Relaxed structures from a DFT study of an adatom of Cl on free-standing monolayer SnO

They can include metastable forms and reference structures, such as a clean host or a free molecule. Learned potentials proposed many of the starting structures, and made any amorphous part.

A slab (ClO50Sn50, net moment 1 μB), relaxed in r2SCAN+rVV10:
101
Lattice="18.7767 0 0 0 18.7767 0 0 0 18" pbc="T T F"
Sn 9.399 1.831 6.946
Sn 5.808 1.902 6.912
Sn 16.775 1.921 6.943
Sn 2.011 1.976 6.902
Sn 16.797 5.535 6.942
Sn 1.907 5.559 6.912
Sn 5.771 5.709 6.914
Sn 9.448 5.769 6.946
Sn 1.823 9.271 6.933
Sn 16.926 9.3 6.925
Sn 13.23 9.47 6.934
Sn 13.288 13.179 6.927
Sn 17.02 13.193 6.915
Sn 9.339 16.733 6.947
Sn 13.146 16.856 6.938
Sn 16.944 17.033 6.946
Sn 12.996 1.825 6.965
Sn 13.054 5.668 6.954
Sn 5.571 9.424 6.956
Sn 9.415 9.551 6.953
Sn 5.455 13.13 7.015
Sn 9.352 13.123 6.965
Sn 1.836 13.177 6.99
Sn 5.586 16.853 6.993
Sn 1.937 17.018 7.03
O 0.007 1.979 7.916
O 5.747 -0.002 8.049
O 3.942 1.972 8.024
O 9.43 3.81 7.999
O 18.731 5.494 8.018
O 3.864 5.619 8.011
O 1.795 11.184 8.026
O 16.994 11.234 8
O 11.358 13.149 8.001
O 17.012 15.154 8.025
O 9.357 18.624 8.045
O 14.851 1.854 8.116
O 12.982 3.741 8.074
O 5.835 3.828 8.055
O 14.892 5.588 8.131
O 1.851 7.355 8.127
O 16.855 7.378 8.102
O 5.677 7.564 8.135
O 13.143 7.594 8.086
O 9.445 7.714 8.112
O 3.663 9.297 8.119
O 15.103 9.379 8.141
O 7.484 9.513 8.069
O 11.352 9.56 8.074
O 13.315 11.347 8.129
O 7.378 13.107 8.076
O 15.212 13.204 8.12
O 1.838 15.14 8.133
O 11.24 16.746 8.077
O 7.464 16.751 8.135
O 15.064 16.969 8.082
O 13.041 18.691 8.134
O 16.876 0.132 8.208
O 1.956 0.22 8.2
O 11.166 1.797 8.226
O 7.624 1.867 8.208
O 16.765 3.701 8.203
O 1.971 3.754 8.179
O 11.239 5.749 8.217
O 7.636 5.773 8.152
O 18.753 9.24 8.154
O 5.468 11.25 8.19
O 9.392 11.358 8.249
O 0.025 13.168 8.207
O 9.351 14.888 8.225
O 5.486 14.984 8.201
O 13.26 15.012 8.151
O 0.035 17.118 8.171
O 3.585 13.132 8.268
O 3.75 17.006 8.255
Sn 0.069 0.173 9.181
Sn 3.918 3.794 9.242
Sn 14.937 0.01 9.314
Sn 3.882 0.131 9.348
Sn 14.863 3.728 9.307
Sn 18.77 3.72 9.257
Sn 7.627 3.822 9.278
Sn 11.191 3.777 9.303
Sn 3.764 7.441 9.272
Sn 18.743 7.36 9.274
Sn 14.998 7.492 9.289
Sn 7.558 7.643 9.291
Sn 11.297 7.668 9.297
Sn 3.608 11.192 9.326
Sn 18.772 11.206 9.27
Sn 7.432 11.302 9.319
Sn 15.17 11.296 9.272
Sn 11.368 11.362 9.287
Sn 7.428 14.932 9.334
Sn 11.311 14.94 9.287
Sn 0.006 15.108 9.348
Sn 15.148 15.078 9.269
Sn 11.184 18.642 9.295
Sn 7.542 18.701 9.284
Sn 3.658 15.067 9.406
Cl 1.252 17.742 11.098

A slab (ClO50Sn50, net moment 1 μB), relaxed in rev-vdW-DF2:
101
Lattice="19.0771 0 0 0 19.0771 0 0 0 18" pbc="T T F"
Sn 9.536 1.877 6.934
Sn 17.047 1.891 6.926
Sn 5.919 2.01 6.892
Sn 2.071 2.052 6.873
Sn 17.019 5.581 6.922
Sn 1.883 5.654 6.897
Sn 13.299 5.726 6.934
Sn 5.871 5.848 6.901
Sn 9.67 5.885 6.925
Sn 1.789 9.39 6.917
Sn 5.656 9.519 6.937
Sn 17.169 9.487 6.908
Sn 9.626 9.7 6.932
Sn 13.492 9.673 6.914
Sn 9.479 13.305 6.948
Sn 13.496 13.454 6.916
Sn 17.323 13.467 6.9
Sn 9.416 16.991 6.941
Sn 13.305 17.112 6.935
Sn 17.25 17.31 6.92
Sn 13.181 1.784 6.952
Sn 5.534 13.259 6.983
Sn 1.886 13.356 6.96
Sn 5.692 17.133 6.962
Sn 2.055 17.294 6.972
O 0.028 1.992 7.882
O 5.854 0.055 7.981
O 4.031 2.086 8.007
O 13.199 3.73 8.039
O 9.62 3.902 7.98
O 18.956 5.554 8.01
O 3.891 5.745 7.96
O 17.067 7.491 8.035
O 13.412 7.726 8.014
O 7.643 9.624 8.01
O 1.793 11.328 8.008
O 17.267 11.484 7.968
O 11.516 13.382 7.977
O 15.302 17.237 8.015
O 9.442 18.93 8.02
O 2.062 0.248 8.14
O 15.079 1.789 8.084
O 5.947 3.979 8.071
O 7.817 5.919 8.101
O 1.794 7.455 8.14
O 9.692 7.853 8.114
O 3.674 9.389 8.069
O 11.611 9.745 8.068
O 13.559 11.608 8.115
O 7.467 13.238 8.064
O 15.475 13.505 8.09
O 5.567 15.17 8.118
O 1.949 15.376 8.063
O 17.339 15.452 8.055
O 11.332 16.995 8.065
O 0.14 17.403 8.099
O 17.186 0.088 8.229
O 11.316 1.795 8.228
O 7.746 1.966 8.219
O 17.002 3.686 8.182
O 1.979 3.839 8.187
O 15.12 5.626 8.171
O 11.495 5.835 8.225
O 5.77 7.681 8.191
O 18.985 9.392 8.169
O 15.358 9.589 8.179
O 5.545 11.336 8.19
O 9.564 11.516 8.25
O 0.066 13.412 8.203
O 9.426 15.094 8.212
O 13.435 15.285 8.2
O 7.531 17.017 8.183
O 13.199 18.934 8.172
O 3.651 13.271 8.263
O 3.872 17.287 8.257
Sn 0.144 0.162 9.146
Sn 3.977 3.912 9.237
Sn 3.975 0.164 9.324
Sn 15.088 3.711 9.302
Sn 11.396 3.822 9.297
Sn 19.043 3.755 9.251
Sn 7.782 3.948 9.273
Sn 18.963 7.465 9.269
Sn 3.781 7.551 9.27
Sn 15.238 7.616 9.279
Sn 7.732 7.773 9.285
Sn 11.562 7.804 9.286
Sn 3.646 11.309 9.314
Sn 7.556 11.42 9.307
Sn 19.058 11.407 9.266
Sn 11.574 11.571 9.282
Sn 15.43 11.554 9.269
Sn 7.495 15.123 9.326
Sn 11.43 15.177 9.293
Sn 0.089 15.388 9.326
Sn 15.4 15.366 9.271
Sn 11.299 18.918 9.302
Sn 7.628 19.038 9.28
Sn 15.174 19.036 9.312
Sn 3.752 15.281 9.372
Cl 1.363 18.062 11.127

A slab (ClO50Sn50, charge -1), relaxed in r2SCAN+rVV10:
101
Lattice="18.7767 0 0 0 18.7767 0 0 0 18" pbc="T T F"
Sn 1.959 5.519 6.949
Sn 13.257 16.814 6.95
Sn 5.692 1.772 7.016
Sn 9.471 1.803 6.971
Sn 13.105 1.937 6.97
Sn 16.783 1.99 6.992
Sn 5.737 5.535 6.969
Sn 9.347 5.691 6.991
Sn 16.838 5.673 6.97
Sn 12.995 5.783 6.991
Sn 1.968 9.324 6.951
Sn 16.974 9.309 6.971
Sn 5.594 9.449 6.976
Sn 13.086 9.432 6.991
Sn 9.253 9.523 6.994
Sn 13.239 13.04 6.969
Sn 17.007 13.085 7.016
Sn 9.324 13.182 6.976
Sn 5.472 13.305 7.037
Sn 9.451 16.81 6.951
Sn 1.822 1.871 7.058
Sn 1.828 13.266 7.091
Sn 5.511 16.952 7.091
Sn 16.906 16.952 7.059
Sn 1.752 17.026 7.279
O 0.025 5.598 8.026
O 5.676 7.479 8.043
O 11.294 13.101 8.042
O 13.178 18.749 8.025
O 16.723 0.125 8.079
O 3.795 1.869 8.101
O 18.648 2.052 8.079
O 9.433 3.738 8.059
O 13.004 3.895 8.087
O 3.888 5.509 8.107
O 14.882 5.776 8.089
O 2.003 7.377 8.099
O 9.263 7.639 8.113
O 0.129 9.257 8.111
O 15.039 9.348 8.059
O 11.137 9.515 8.112
O 1.918 11.232 8.064
O 5.515 11.378 8.118
O 7.395 13.261 8.12
O 13.265 14.886 8.11
O 16.911 14.981 8.105
O 11.397 16.771 8.099
O 7.544 16.862 8.065
O 9.52 18.648 8.111
O 7.662 1.768 8.17
O 11.3 1.849 8.223
O 14.874 2.023 8.221
O 5.776 3.64 8.163
O 1.915 3.734 8.234
O 16.751 3.902 8.219
O 7.554 5.608 8.238
O 11.136 5.769 8.233
O 16.927 7.48 8.221
O 13.009 7.645 8.232
O 3.789 9.347 8.204
O 7.389 9.509 8.216
O 17.011 11.118 8.171
O 13.167 11.225 8.24
O 9.264 11.387 8.216
O 15.137 13.001 8.16
O 9.426 14.988 8.203
O 15.042 16.857 8.234
O 0.021 13.078 8.278
O 3.641 13.247 8.281
O 5.53 15.138 8.278
O 5.7 18.76 8.278
O 1.756 0.175 8.437
O 1.752 15.122 8.368
O 3.657 17.028 8.369
O 18.604 17.021 8.437
Sn 14.97 0.052 9.31
Sn 3.838 3.682 9.321
Sn 7.607 3.672 9.327
Sn 11.218 3.796 9.321
Sn 18.721 3.805 9.309
Sn 14.879 3.897 9.324
Sn 0.096 7.417 9.282
Sn 3.835 7.417 9.28
Sn 7.45 7.556 9.322
Sn 14.981 7.562 9.321
Sn 11.125 7.653 9.345
Sn 0.089 11.164 9.324
Sn 15.105 11.172 9.327
Sn 3.702 11.295 9.335
Sn 11.218 11.327 9.323
Sn 7.375 11.4 9.338
Sn 11.356 14.941 9.281
Sn 15.094 14.936 9.322
Sn 7.48 15.076 9.335
Sn 7.613 18.691 9.324
Sn 11.361 18.68 9.282
Sn 3.716 0.095 9.538
Sn 18.685 15.061 9.538
Sn 18.66 0.117 9.558
Sn 3.652 15.127 9.552
Cl 1.655 17.124 11.051

A slab (ClO50Sn50, charge -1), relaxed in rev-vdW-DF2:
101
Lattice="19.0771 0 0 0 19.0771 0 0 0 18" pbc="T T F"
Sn 2.018 5.585 6.944
Sn 2.03 9.441 6.945
Sn 9.635 17.049 6.945
Sn 13.491 17.055 6.943
Sn 5.81 1.771 7
Sn 9.654 1.802 6.959
Sn 1.844 1.928 7.024
Sn 13.304 1.971 6.955
Sn 17.023 2.051 6.97
Sn 5.856 5.593 6.955
Sn 9.486 5.784 6.968
Sn 17.104 5.778 6.955
Sn 13.177 5.903 6.965
Sn 17.277 9.428 6.96
Sn 5.673 9.604 6.96
Sn 13.29 9.594 6.969
Sn 9.37 9.704 6.968
Sn 13.48 13.22 6.955
Sn 17.308 13.264 6.999
Sn 9.468 13.406 6.96
Sn 5.534 13.545 7.009
Sn 17.15 17.228 7.023
Sn 1.846 13.471 7.061
Sn 5.606 17.237 7.062
Sn 1.759 17.319 7.206
O 16.965 0.149 8.048
O 9.598 3.787 8.023
O 0.035 5.68 7.999
O 5.781 7.583 8.008
O 15.289 9.485 8.021
O 1.962 11.395 8.033
O 11.487 13.297 8.008
O 7.682 17.121 8.033
O 13.399 19.038 7.998
O 3.862 1.892 8.053
O 18.922 2.112 8.051
O 13.187 3.983 8.055
O 3.993 5.553 8.106
O 15.094 5.897 8.058
O 2.079 7.453 8.107
O 9.383 7.785 8.076
O 0.173 9.361 8.109
O 11.287 9.694 8.076
O 5.579 11.586 8.085
O 7.487 13.5 8.09
O 13.521 15.08 8.108
O 17.186 15.21 8.054
O 11.623 16.996 8.107
O 9.719 18.907 8.109
O 7.829 1.755 8.164
O 11.495 1.87 8.241
O 15.086 2.078 8.222
O 5.912 3.654 8.155
O 16.994 3.992 8.216
O 7.689 5.684 8.25
O 11.288 5.887 8.226
O 17.207 7.589 8.241
O 13.19 7.794 8.226
O 3.867 9.483 8.226
O 7.48 9.685 8.214
O 17.324 11.25 8.168
O 9.386 11.596 8.212
O 15.421 13.163 8.15
O 9.59 15.212 8.226
O 1.953 3.786 8.255
O 13.388 11.39 8.253
O 0.035 13.272 8.291
O 3.673 13.48 8.269
O 1.757 15.389 8.302
O 5.597 15.41 8.267
O 15.292 17.118 8.253
O 3.687 17.324 8.303
O 5.804 19.047 8.294
O 1.759 0.196 8.383
O 18.881 17.313 8.383
Sn 15.205 0.061 9.305
Sn 3.927 3.705 9.318
Sn 7.761 3.702 9.324
Sn 11.392 3.869 9.312
Sn 19.011 3.873 9.305
Sn 15.09 3.988 9.314
Sn 0.121 7.507 9.288
Sn 3.933 7.507 9.285
Sn 7.565 7.683 9.312
Sn 15.208 7.691 9.312
Sn 11.274 7.803 9.33
Sn 0.12 11.321 9.325
Sn 15.373 11.318 9.324
Sn 3.757 11.49 9.327
Sn 11.388 11.512 9.312
Sn 7.464 11.61 9.326
Sn 11.566 15.143 9.286
Sn 15.372 15.146 9.318
Sn 7.585 15.324 9.328
Sn 7.758 18.961 9.324
Sn 11.572 18.956 9.288
Sn 3.739 0.091 9.51
Sn 18.938 0.136 9.513
Sn 18.99 15.335 9.51
Sn 3.672 15.407 9.523
Cl 1.666 17.409 11.057

A slab (ClO50Sn50, charge -2, net moment 1 μB), relaxed in r2SCAN+rVV10:
101
Lattice="18.7767 0 0 0 18.7767 0 0 0 18" pbc="T T F"
Sn 5.577 5.423 6.787
Sn 1.921 5.528 6.932
Sn 9.286 5.546 6.935
Sn 13.196 5.83 6.859
Sn 16.927 5.817 6.851
Sn 13.021 9.451 6.921
Sn 17.029 9.536 6.913
Sn 16.828 1.788 7.035
Sn 9.544 1.94 7.005
Sn 13.26 1.885 6.96
Sn 5.607 9.286 7.015
Sn 9.126 9.262 6.967
Sn 2.108 9.388 6.967
Sn 13.014 13.024 6.974
Sn 9.27 13.172 6.987
Sn 2.008 13.279 7.04
Sn 5.667 13.291 7.019
Sn 9.512 17.019 7.002
Sn 5.656 17.182 7.018
Sn 1.664 1.804 7.076
Sn 16.935 13.126 7.069
Sn 13.213 16.756 7.095
Sn 1.743 16.941 7.126
Sn 5.597 2.076 7.189
Sn 16.784 16.713 7.298
O 16.855 3.885 7.914
O 15.033 9.524 7.908
O 14.951 12.832 7.889
O 13.264 3.946 7.958
O 11.316 5.774 7.951
O 18.741 5.774 8.03
O 15.088 5.883 8.043
O 11.01 9.296 8.029
O 9.145 11.196 8.026
O 7.697 1.947 8.137
O 1.613 3.734 8.094
O 9.592 3.804 8.14
O 3.798 5.329 8.141
O 7.349 5.331 8.115
O 5.57 7.34 8.076
O 2.042 7.411 8.062
O 13.134 7.679 8.147
O 16.982 7.736 8.089
O 0.249 9.429 8.053
O 2.104 11.336 8.081
O 5.65 11.318 8.075
O 12.989 14.82 8.111
O 9.387 15.119 8.103
O 5.697 15.269 8.12
O 3.727 17.085 8.122
O 7.621 17.114 8.116
O 13.246 18.759 8.086
O 9.594 0.097 8.192
O 3.508 1.872 8.192
O 11.486 1.962 8.198
O 15.036 1.963 8.234
O 9.175 7.333 8.152
O 12.923 11.156 8.25
O 17.071 11.258 8.242
O 11.036 13.029 8.21
O 0.162 13.151 8.174
O 11.363 16.902 8.241
O 18.551 1.846 8.315
O 3.844 9.345 8.313
O 7.366 9.265 8.307
O 3.89 13.305 8.263
O 7.474 13.269 8.258
O 1.964 15.116 8.275
O 1.662 18.74 8.326
O 16.749 18.662 8.283
O 5.652 0.108 8.396
O 18.644 16.766 8.408
O 16.828 14.765 8.502
O 14.897 16.713 8.516
O 5.588 3.17 9.028
Sn 11.435 3.902 9.226
Sn 15.063 3.938 9.195
Sn 11.173 7.499 9.232
Sn 0.106 7.573 9.22
Sn 15.07 7.712 9.211
Sn 14.979 11.235 9.242
Sn 11.424 0.048 9.345
Sn 18.612 3.857 9.254
Sn 3.808 7.314 9.31
Sn 7.349 7.275 9.323
Sn 11.022 11.155 9.29
Sn 0.205 11.273 9.296
Sn 3.866 11.323 9.342
Sn 7.421 11.26 9.327
Sn 11.227 14.952 9.327
Sn 7.543 15.215 9.305
Sn 3.688 0.068 9.411
Sn 7.617 0.127 9.365
Sn 3.852 15.214 9.355
Sn 3.596 3.639 9.503
Sn 7.58 3.667 9.494
Sn 18.612 18.733 9.535
Sn 14.949 18.774 9.494
Sn 0.05 14.918 9.552
Sn 15.013 14.904 9.672
Cl 16.55 16.515 11.213

A slab (ClO50Sn50, charge -2, net moment 1 μB), relaxed in rev-vdW-DF2:
101
Lattice="19.0771 0 0 0 19.0771 0 0 0 18" pbc="T T F"
Sn 5.659 5.494 6.765
Sn 1.923 5.609 6.923
Sn 9.452 5.633 6.923
Sn 13.417 5.943 6.859
Sn 17.189 5.925 6.859
Sn 9.261 9.397 6.942
Sn 2.144 9.529 6.941
Sn 13.229 9.611 6.915
Sn 17.301 9.695 6.908
Sn 17.078 1.824 7.018
Sn 13.478 1.914 6.95
Sn 9.718 1.974 7.001
Sn 5.689 9.421 6.97
Sn 13.209 13.222 6.956
Sn 17.21 13.315 7.034
Sn 9.393 13.377 6.961
Sn 2.058 13.497 7.006
Sn 5.757 13.513 6.994
Sn 9.664 17.302 6.987
Sn 5.752 17.467 6.992
Sn 1.668 1.833 7.063
Sn 13.404 17.001 7.07
Sn 1.781 17.223 7.089
Sn 5.687 2.104 7.188
Sn 17.047 16.972 7.232
O 13.485 4.02 7.946
O 17.108 3.953 7.909
O 15.273 9.695 7.905
O 15.189 13.036 7.861
O 11.509 5.881 7.953
O 5.65 7.421 8.012
O 11.175 9.45 8.011
O 0.263 9.59 8.042
O 9.262 11.362 8
O 2.162 11.516 8.045
O 5.735 11.499 8.028
O 7.832 1.986 8.123
O 1.606 3.785 8.093
O 9.771 3.865 8.141
O 3.839 5.396 8.119
O 7.474 5.403 8.088
O 19.024 5.872 8.051
O 15.329 5.998 8.065
O 9.318 7.449 8.149
O 2.068 7.527 8.053
O 17.254 7.882 8.104
O 0.184 13.357 8.137
O 13.182 15.033 8.117
O 9.522 15.364 8.076
O 5.791 15.529 8.1
O 3.792 17.373 8.096
O 7.747 17.405 8.103
O 13.457 19.038 8.053
O 9.762 0.105 8.198
O 3.553 1.907 8.172
O 11.695 1.993 8.209
O 15.269 1.989 8.246
O 13.345 7.824 8.159
O 17.351 11.447 8.247
O 11.18 13.227 8.189
O 2.005 15.372 8.247
O 11.541 17.159 8.241
O 17 18.943 8.229
O 18.819 1.865 8.314
O 7.458 9.394 8.284
O 3.916 9.479 8.293
O 13.117 11.344 8.255
O 3.96 13.53 8.253
O 7.581 13.482 8.255
O 18.935 17.031 8.346
O 1.681 19.037 8.32
O 5.744 0.125 8.376
O 17.104 14.993 8.451
O 15.137 16.954 8.467
O 5.676 3.204 9.046
Sn 11.635 3.97 9.233
Sn 15.298 4 9.205
Sn 11.347 7.633 9.236
Sn 0.111 7.709 9.231
Sn 15.31 7.859 9.23
Sn 15.217 11.429 9.24
Sn 11.625 0.04 9.348
Sn 18.888 3.908 9.264
Sn 3.874 7.418 9.291
Sn 7.449 7.379 9.304
Sn 11.174 11.333 9.282
Sn 7.517 11.428 9.308
Sn 0.229 11.465 9.282
Sn 3.938 11.499 9.319
Sn 11.383 15.178 9.322
Sn 3.914 15.47 9.341
Sn 7.659 15.465 9.297
Sn 3.74 0.074 9.401
Sn 7.742 0.137 9.364
Sn 3.65 3.691 9.5
Sn 7.699 3.726 9.491
Sn 0.042 15.166 9.516
Sn 15.191 19.036 9.472
Sn 18.883 19.005 9.513
Sn 15.258 15.122 9.632
Cl 16.815 16.759 11.235
